Calculated properties

crystal; symmetry; case; theory; remark; result
trigonal Ge2 Si1; P31m; neutral silicon monovacancy, simulation box of 36 atoms; B3PW91; -; largest atomic spin magnetic moment 0.188 μB
V8W; I4/mmm; Nb substituting for V (14-fold site), 1 in 24; MACE-MPA-0 (machine-learned potential); -; substitution energy 0.25 eV
Sc5CO5; C2/m; -; GGA-PBEsol; -; bulk modulus B 171 GPa
monoclinic Mg4 Ni1 Pt1 S8; C2/m; -; r²SCAN; -; V/N 19.4 Å3/atom
monoclinic Ag2 Se1 Te2; C2/m; (100)-oriented surface, t_film = 3.5 Å; mBEEF; doubtful: it includes the strain energy of another functional's geometry; γ_surf 0.16 J/m^2
monoclinic Ge2 O8 Ti1 Zr1; P2; neutral oxygen monovacancy (next to 2 Ge and 1 Zr), simulation box of 24 atoms; r²SCAN; -; "mean radial displacement of the defect's first coordination shell (positive outward) -0.072 angstrom; largest displacement magnitude among host-lattice atoms 0.612 angstrom"
In2PAs; P3m1; Si substituting for P (site 3 of 4), 1 in 12; AM05; doubtful: it includes the strain energy of another functional's geometry; substitution energy 1.55 eV
Mg12In3Ga; P4/mmm; neutral In-on-Mg antisite (site 5 of 5), 32-atom cell; GGA-PBEsol; -; average DOS within approximately ±0.4 eV of the Fermi level 0.405 states/eV per atom
ZrPt4Hg2Au2; Imm2; -; r²SCAN; -; "mass per unit volume 17.58 g cm⁻³; average nearest-neighbor distance 2.799 angstrom; cell parameter a 4.339 angstrom; b lattice parameter 8.527 angstrom; cell parameter along the c axis 8.510 angstrom; average nearest-neighbor distance around Au (CN = 12) 2.906 angstrom"
bcc Fe; Im-3m; Mg substituting for Fe, 1 in 32; r²SCAN; -; substitution energy 0.94 eV
orthorhombic Co1 Mo1 Nb1 Ti1; Imm2; (010)-oriented surface, t_film = 4.3 Å; AM05; -; average DOS within approximately ±0.2 eV of the Fermi level 1.467 states/eV per atom
tetragonal Na2 O4 Rb1 Sb1; I-42m; (100)-oriented surface, t_film = 5.9 Å; GGA-PBEsol; -; γ_surf 0.44 J/m^2